Calculated properties

crystal	space group	case	theory	remark	arsenic-75 quadrupolar coupling constant C$_{Q}$ [MHz]	electric field gradient asymmetry parameter	Voronoi atomic spin population ρ [electrons]	s-projected spin magnetization within the atom's PAW sphere [electrons]	p contribution to the site's PAW-sphere spin magnetisation [electrons]
zincblende gallium arsenide	F$\bar{4}$3m	Sn–H defect pair ($\mathrm{Sn_{Ga}}$–$\mathrm{H_{i}}$), charge +1, spin 1/2, about C3v symmetry, nucleus: As with 4 Ga at 2.45 Å, 6.22 Å from the atom with the most spin, mean of 3 alike	hybrid DFT (HSE06)	this charge is never the stable one	7.86	0.50	0.019	0.001	0.010